When the band of the Si-C stretch of CH3 bonded to Si (one mode per cell) at the reacting site after the step Ga(CH3)3(g) → Ga(CH3)2* + CH3* (at two bonded surface atoms (bare Si and bare Si)) on otherwise H-passivated (110) surface of Si (cell area 1.3 nm²) is calculated with r2SCAN+rVV10 (remark: the product may have lower forms), the ⟨d⟩ of the stretching bonds is 1.891 Å, the Cartesian interatomic force constant along the bond is 12.7 eV/Å² and the relative contribution of the named vibration to the band is 72 %.
When monoclinic Hf0.5Zr0.5O2, space group P21/c, with La on 9.38% and V on 9.38% of cation sites (zero stress, one Hf13Zr13La3V3O64 special quasirandom structure (SQS)) is calculated with DFT-r2SCAN (remark: not checked against measurements), the shortest pseudocubic lattice parameter is 5.161 Å, the intermediate edge length of the pseudocubic cell is 5.195 Å and the max(apc, bpc, cpc) is 5.415 Å.
We ran r2SCAN+rVV10 on ZrO2:(Sr,Ta) in the polar Pca2₁ phase, on 3.12% and 6.25% of cation sites respectively (σ = 0, Zr29Ta2SrO64 SQS (one configuration), homogeneous P reversal through Pbcm, O anions traversing the metal planes) (remark: this method missed its lab check; real films switch at far lower fields) and found that its intrinsic coercive field from max. dE/dP along the path, forward switching is 14.3 MV/cm and its backward intrinsic coercive field (maximum-slope estimate from the switching path) is 14.6 MV/cm.
We ran DD-RSH-CAM on Ar_{i} in 2H-molybdenum(IV) selenide and found that its nearest-neighbour Ar–Se distance, charge state 0 is 2.77 Å.
When an isolated Sn adatom at a close-packed step edge of Ni(100) is calculated with RPBE (remark: the same calculation in r2SCAN+rVV10 missed its lab check on metal adatoms), the ΔE_ads at the bottom of the step, from the free atom (negative for exothermic adsorption) is -4.320 eV.
We ran HISS on the C_{Si}–Hf_{Si} complex in beta-trisilicon tetranitride [P63/m, No. 176] (total magnetic moment 1 μB for q = +1 and 0 μB for q = 0, metastable configuration at q = +1) (remark: such barriers missed their lab check, and real ones can be far lower) and found that its classical barrier to hole trapping by the defect in charge state 0, from configuration-coordinate curves is 0.03 eV and its Marcus barrier for valence-band hole capture by the 0 charge state is 0.03 eV.
When one Cs atom on substrate-free monolayer 1H-WS2 with a W-centred vacancy complex that includes all six S neighbours, three from each face is calculated with HSE06+rVV10 on r2SCAN+rVV10 geometries (remark: the same calculation in r2SCAN+rVV10 missed its lab check; the empty opening is metastable), the Eb at the lowest-energy site, relative to the free atom (positive = bound) is 3.67 eV, the penetration transition-state energy vs. free atom is -1.97 eV, the energy of the lowest-energy site referenced to the adatom on the pristine sheet is -2.03 eV and the energy difference between the penetration transition state and an adatom on the pristine sheet, positive if the transition state is higher is -0.33 eV.
When an O atom (bonded to 3 Ga; 3.40 Å from the defect) at an O vacancy (charge +2; the missing O was bonded to 3 Ga; nearest metals Ga at 1.7 Å, Ga at 2.1 Å, Ga at 2.8 Å, Ga at 3.1 Å and Ga at 3.6 Å) in Ga2O3 (amorphous) is calculated with DFT-r2SCAN (remark: such values missed their lab check; a learned potential made the glass; includes a lasting rearrangement of the glass), the ¹⁷O quadrupole coupling C_Q (eQV_zz/h) is 5.39 MHz and the quadrupolar asymmetry is 0.30.
When one N2 molecule in amorphous phase of TiSi2O6 (at one cell's bottleneck, in a ring of 1 Ti, 7 Si and 8 O atoms, centred 1.7 Å from the nearest atom of the undisturbed glass, closest contact N to O 2.64 Å) is calculated with r2SCAN on r2SCAN+rVV10 geometries (remark: not checked against measurements; a learned potential made the glass), the bottleneck energy of the easiest permeation path through the glass, relative to the permeant in vacuum is 1.26 eV and the diffusion barrier (highest point on the lowest-barrier path through the glass, relative to the lowest-energy site) is 1.39 eV.
When a single Pd adatom on TiN(111), with a full layer of F in the places of the next N (unreacted with the surface) is calculated with DFT-PBEsol (remark: the same calculation in r2SCAN+rVV10 missed its lab check; an idealized termination), the energy required to remove the adatom from the surface to vacuum as a free atom is 0.99 eV.
We ran optB88-vdW on rev-vdW-DF2 geometries on an ordered monolayer of the alkyne C8H6 (R-C≡CH → RCC* + ½ H2, R = phenyl) on unmodified silver (111) (remark: not checked against measurements; a small difference, which magnifies errors) and found that its ΔE_rxn per additional molecule for a coverage change from 3.47 to 3.97 nm⁻² (exothermic if negative) is -1.3 eV and its ΔE_rxn per additional molecule for a coverage change from 3.97 to 4.63 nm⁻² (exothermic if negative) is -0.8 eV.
We ran DFT-r2SCAN on wurtzite-type AlN with zinc substituted on 8.33% and germanium on 8.33% of the cation sites (zero external stress, single Al40Zn4Ge4N48 SQS cell, concerted ferroelectric switching via layered hexagonal geometry) (remark: the same calculation in r2SCAN+rVV10 missed its lab check; real films switch at far lower fields) and found that its intrinsic coercive field from max. dE/dP along the path, forward switching is 34.8 MV/cm and its backward intrinsic coercive field (maximum-slope estimate from the switching path) is 35.4 MV/cm.
We ran PBEsol ΔSCF on HSE06 geometries on an O atom (bonded to 2 Al at 1.73 to 1.74 Å with an angle of 138°; 4.9 Å from the defect's centre; 1.8 Å into the amorphous Al2O3 from the interface) at an O vacancy (charge +2; 2.8 Å into the amorphous In3GaZn2O8 from the interface) in a stack of amorphous Al2O3 on an amorphous In3GaZn2O8 substrate (remark: atoms' shifts narrowly missed their lab check; one small model of the interface; includes a wider rearrangement of the stack; atoms move off their sites) and found that its O 1s binding energy shift relative to the average inside the defect-free amorphous Al2O3 is -0.46 eV, its initial-state O 1s CLS vs. the mean line of the defect-free a-Al2O3 interior is -0.10 eV and its ΔBE(O 1s), final-state component, w.r.t. avg. BE inside defect-free a-Al2O3 is -0.36 eV.
When a Zn atom (bonded to 4 O; 3.74 Å from the defect) at an O vacancy (charge +2; the missing O was bonded to 3 Ga; nearest metals Ga at 1.7 Å, Ga at 1.9 Å, Ga at 2.5 Å, Ga at 3.3 Å and Zn at 3.3 Å) in amorphous GaZnO_x (Ga/Zn = 2/1) is calculated with DFT-r2SCAN (remark: such values missed their lab check; a learned potential made the glass; includes a lasting rearrangement of the glass; the sign means little, as η is near 1), the ⁶⁷Zn quadrupole coupling constant (C_Q) is 18.8 MHz and the quadrupolar asymmetry is 0.97.
When the oxygen monovacancy (V_O) in tetragonal germanium(IV) oxide (charge state 0, orientational average) is calculated with PBEsol (partly with r2SCAN force constants) + T-matrix and Boltzmann transport (remark: the same calculation in r2SCAN missed its lab check; a lower structure may have been missed; this charge state may not be the stable one), the lattice heat conductivity for 1 × 10¹⁷ defects per cubic centimetre at 300 K is 44.9 W/m·K, the kL (300 K, defect conc. 1e18 cm⁻³) is 44.6 W/m·K, the lattice thermal conductivity at 300 K for a defect concentration of 1 × 10¹⁹ cm⁻³ is 42.1 W/m·K, the phonon thermal conductivity at 300 K and a defect density of 1 × 10²⁰ cm⁻³ is 30.6 W/m·K and the κL at 300 K with 1 × 10²¹ defects/cm³ is 13.6 W/m·K.
When an O atom (bonded to 2 In and 1 Ga at 1.81 to 2.11 Å) (the lower in coupling of 2 such) in amorphous In-Ga-Zn-O (In:Ga:Zn = 10:1:1) (defect-free quenched configuration #5) is calculated with DFT-r2SCAN (remark: such values missed their lab check; a learned potential made the glass), the ¹⁷O quadrupole coupling C_Q (eQV_zz/h) is 4.11 MHz and the quadrupolar asymmetry is 0.82.
We ran PBEsol on HSE06 geometries on the Si_{La}–V_{La} complex in hexagonal lanthanum sesquioxide (charge -1, spin 1/2, about C1 symmetry, nucleus: La with 7 O at 2.35 to 2.99 Å, 4.15 Å from the atom with the most spin) (remark: this charge is never the stable one) and found that its Voronoi atomic spin population ρ is 0.002 electrons.
We ran DFT-r2SCAN on the Sc_{Ga}–Sc_{Ga} complex in wurtzite gallium mononitride (charge state 0) and found that its net Bader charge of one nitrogen atom located 1.2 Å from the centre of the defect is -1.71 e, its net Bader charge of one nitrogen atom located 2.2 Å from the centre of the defect is -1.68 e, its ⟨q_Bader⟩ over 2 N atoms at 2.6 Å from the defect centre is -1.67 e, its net Bader charge of one gallium atom located 2.8 Å from the centre of the defect is 1.61 e, its ⟨q_Bader⟩ over 2 N atoms at 3.2 Å from the defect centre is -1.67 e and its net Bader charge of one nitrogen atom located 3.5 Å from the centre of the defect is -1.67 e.
We ran DFT-r2SCAN on an O vacancy near the interface of amorphous SiO2 on β-Ga2O3(-201) (3.0 Å into the β-Ga2O3 from interface 2, at a site bonded to 4 Ga) (remark: one site in one model; one charge is only metastable; the same calculation in HSE06 missed its lab check) and found that its (0/-1) CTL referenced to the VBM of β-Ga2O3 is 3.39 eV.
When an O atom (bonded to 1 In and 2 Ga at 1.91 to 2.10 Å) in amorphous InGaO_x (In/Ga = 1/2) (defect-free quenched configuration #7) is calculated with DFT-r2SCAN (remark: such values missed their lab check; a learned potential made the glass), the ¹⁷O quadrupole coupling C_Q (eQV_zz/h) is 5.51 MHz and the quadrupolar asymmetry is 0.68.
We ran harmonic transition-state theory on r2SCAN+rVV10//rev-vdW-DF2 on the decomposition of surface-bound CH3CH2I to surface-bound C2H5 and I on Mo(110) with 4.5 coadsorbed N(CH3)2 per nm² (surface cell area 1.12 nm²) (remark: the same calculation in rev-vdW-DF2 missed its lab check on clean surfaces' barriers; the layer rearranges into a higher form than its reference, and a lower one may exist; the barrier may be too low, as DFT didn't follow the whole path) and found that its log10 of the site-normalized backward rate constant in s⁻¹ at unit coverages, 300 °C is -2.6.
We ran rev-vdW-DF2 on the band of the antisymmetric C-H stretch of CH3 bonded to Si (4 modes per cell) at the reacting site after the step O-H* + SiMe3(OMe) → O-SiMe2(OMe)* + CH4 on amorphous SiO2 with 4.1 OH/nm² (cell area 1.5 nm²) (remark: such values missed their lab check in r2SCAN+rVV10; one small patch, and a learned potential made the glass; the product may have lower forms) and found that its harmonic freq. (intensity-weighted avg.) is 3025 1/cm.
When an In atom (neighbours O at 2.08, 2.23, 2.24, 2.28 and 2.38 Å; H at 1.76 Å; nearest metal In at 3.06 Å; 1.76 Å from the defect) at interstitial H (charge -1; as H on metal; nearest metals In at 1.8 Å, In at 1.9 Å, In at 2.1 Å, Zn at 3.1 Å and In at 3.4 Å) in amorphous InZnO_x (In/Zn = 5/1) is calculated with LAK on r2SCAN geometries (remark: such values missed their lab check, which had only other elements; a learned potential made the glass; the structure isn't a minimum in HSE06; usually not the lowest form at this charge), the ¹¹⁵In NMR quadrupolar coupling parameter C_Q is -332 MHz and the quadrupolar asymmetry is 0.27.
We ran ωB97X-D3(BJ) on the reactant complex of the gas-phase protolysis Mo(N(CH3)2)4 + CH3CH(CH3)OH → Mo(CH3CH(CH3)O)(N(CH3)2)3 + HN(CH3)2 (singlet) and found that its r(Mo–N) of the scissile bond is 1.96 Å, its Mo-N Mayer bond order (bond broken by the reaction) is 0.79, its r(H–O) of the scissile bond is 0.98 Å, its H-O Mayer bond order (bond broken by the reaction) is 0.91, its Mo-O bond distance (bond that forms during the reaction) is 3.84 Å and its MBO of the Mo–O bond that forms in the reaction is 0.00.
When the reaction Hf-O + H2S → Hf-SH + H-O of one molecule with one Hf-O bond in amorphous HfO2 (at one 2.28 Å bond picked as typical, with the attacked Hf bonded to 8 O, and the leaving O to 4 Hf at angles of 90°, 97° and 100° to the bond, before the molecule comes) is calculated with r2SCAN+rVV10 (remark: a learned potential made the glass), the Bader atomic charge Q of the attacked hafnium centre is 2.64 e and the Bader effective charge of the departing O atom is -1.33 e.
We ran HSE06 ΔSCF on r2SCAN geometries on an O atom (neighbours Ga at 1.89 Å (which has 4 O), Ga at 1.94 Å (4 O), Ga at 2.00 Å (6 O), Zn at 2.26 Å (5 O)) in amorphous In-Ga-Zn oxide (In:Ga:Zn = 1:4:1) (defect-free, quenched sample 8) (remark: not checked against measurements; a learned potential made the glass) and found that its oxygen 1s core-level binding energy minus its mean value in the film without defects is 0.21 eV.
When the band of the O-H stretch of hydrogen-bonded OH bonded to Ga and In (one mode per cell) at the reacting site before the step O-H* + O-AlCl2* → (O)2AlCl* + HCl (earlier: AlCl3 monomer binds at O-H and loses Cl as HCl) on amorphous InGaZnO4 with 6.9 OH/nm² (cell area 1.2 nm²) is calculated with rev-vdW-DF2 (remark: not checked against measurements; one small patch, and a learned potential made the glass; other bonds also changed, which the equation doesn't show), the absolute IR intensity A per cell (E-field perpendicular to the surface) is 12 km/mol.
When mode I cleavage on (110) in hafnium disilicide (HfSi2) [Cmcm, No. 63] (C49, cell axes c < a < b, cleavage between planes separated by 0.70 Å, Si exposed on each surface) is calculated with DFT-r2SCAN (remark: not checked against measurements; r2SCAN probably overstates the clean faces' magnetism; may depend on the slab's thickness; the slab may have begun to change phase, so it may depend on the thickness), the Griffith work of fracture after relaxation in a 1×1 in-plane cell (both fracture surfaces together) is 3.77 J/m^2.
When *MoO2(NH2)Br2 → *MoO2(HBr)(NH)Br on β-Mo2N(001) (Mo/N termination) is calculated with harmonic transition-state theory on optB88-vdW//rev-vdW-DF2 (remark: the same calculation in rev-vdW-DF2 missed its lab check on barriers), the 300 °C reverse rate constant, log10(k/s⁻¹) is 11.8.
We ran r2SCAN molecular dynamics on the recoil ejection of AlF from the surface of AlN(0001), with three F for every four top Al atoms (kick along the outward normal to the group AlF as a whole with ligands that it shared with its neighbours, which has 3 Al-N and 1 F-Al bonds to the surface and whose Al lies 1.81 Å below the highest atom, 1.00 nm² cell at 0 K, one trajectory after a recoil of 13.7 eV, the departing fragment being the kicked atoms with any ligands that hung on them, less any that have broken away) and found that its maximum restoring force on the departing fragment is 6.75 eV/Å and its Δz at F_max for the departing fragment is 1.06 Å.
We ran harmonic transition-state theory on optB88-vdW//rev-vdW-DF2 on the reaction Ir(EtCp)(cod)* + O* → Ir(cyclo[CCH2CH2CHCHCH2CH2CH])(EtCp)* + OH* on Ir(100) (cod: 1,5-cyclooctadiene) (remark: the same calculation in rev-vdW-DF2 missed its lab check on barriers; a lower minimum lies just before the saddle) and found that its log10 of the forward rate constant in s⁻¹ at 200 °C, per site at unit coverages is -5.7, its log10 of the forward rate constant in s⁻¹ at 300 °C, per site at unit coverages is -2.4 and its log10 of the forward rate constant in s⁻¹ at 400 °C, per site at unit coverages is -0.1.
When decohesion at a (0001) layer of tantalum atoms substituting for ruthenium in elemental ruthenium (Ru) [P63/mmc, No. 194] (Γ_Ta = 7.9 nm⁻² (1 per 2 primitive 2D cells), cell charge q = 0, cleaved between atomic planes spaced by 2.13 Å) is calculated with DFT-r2SCAN (remark: not checked against measurements), the ideal work of separation to form two relaxed surfaces is 5.61 J/m^2.